Sn2Pt2S6TeSe (space group Cm) | vdW-DF2 (remark: doubtful: it includes the strain energy of another functional's geometry) | energy of mixing ΔE_mix (reference states: SnPtS3Se and SnPtS3Te, both in space group P3m1): -1.559 meV atom⁻¹